Calculated properties

| formula | symmetry | case | functional | remark | result | experimental value |
|---|---|---|---|---|---|---|
| YbB₁₂ | No. 225 | - | r2SCAN+rVV10 | - | crystal density 4.85 g/cm³; E_compound − E_competing phases 23 meV atom⁻¹; cohesion energy 6.23 eV/atom; electronic DOS g(E_F) 0.26 per eV per atom | density 4.824 g/cm³ (UB12 type) |
| Cu₂ZnGeTeSe₃ | No. 1 | - | r2SCAN+rVV10 | - | magnetization M 0.00 μB per atom | - |
| Bi₃Sb | No. 166 | - | r2SCAN+rVV10 | - | calculated bandgap 0.00 eV | - |
| La₂Al₂Sn | No. 127 | (3 0 1)-oriented surface | r²SCAN | - | specific surface energy 0.92 J/m² | - |
| Co₆AlSi | No. 123 | - | r²SCAN | - | crystal density 7.73 g/cm³; E_compound − E_competing phases 18 meV atom⁻¹; cohesion energy 4.82 eV/atom; electronic DOS g(E_F) 0.41 per eV per atom | - |
| SrZrSe₃ | No. 62 | - | DD-r2SCANH with spin-orbit coupling | - | calculated bandgap 1.02 eV | - |
| Zr₈C₄O | No. 115 | Nᵢ center | r²SCAN | - | E_bind (single N interstitial) 4.42 eV; effective volume of one added nitrogen atom -0.8 Å^3; change in total cell magnetisation on addition of one nitrogen atom 0.00 μ_B | - |
| CaLu₂O₄ | No. 62 | - | a learned potential, on slabs that it relaxed and DFT didn't | - | area-weighted surface energy of the Wulff shape (MLIP-relaxed slabs, no DFT relaxation) 1.45 J/m²; relative area of the predominant {hkl} family on the equilibrium crystal shape (ECS), from MLIP-optimized slabs without DFT reoptimization 30 %; flatness of the Wulff construction from slabs optimized with a machine-learned interatomic potential and not with DFT 1.08; elongation of the Wulff construction from slabs optimized with a machine learning interatomic potential but not with DFT 1.152; Wulff particle sphericity Ψ (surface slabs relaxed by a machine-learning force field, not DFT) 0.93 | - |
| NaErTi₂O₆ | No. 31 | neutral V(O) center | r²SCAN | 4f moments left out | M_tot(with vacancy) − M_tot(pristine) 1.47 μ_B | - |
| Mg₅VO₆ | No. 12 | start: r²SCAN | spin-polarised G₀W₀@r2SCAN (with PBEsol+U's spin-orbit coupling added) | - | G0W0 quasiparticle band gap including spin-orbit coupling (r2SCAN starting point) 3.86 eV; exchange splitting of the conduction band edge from G0W0 on top of r2SCAN including spin-orbit coupling 0.00 eV; spin-orbit-corrected offset of the lowest empty d level above E_C in single-shot GW starting from r2SCAN 1.45 eV | - |
| Pd₄AlGe₃ | No. 8 | - | r²SCAN | - | crystal density 8.55 g/cm³; E_compound − E_competing phases 149 meV atom⁻¹; cohesion energy 4.35 eV/atom; electronic DOS g(E_F) 0.33 per eV per atom | - |
| ZrNi2Si2 | P4/nmm | no spin | r²SCAN | - | formation enthalpy -0.83 eV/atom | - |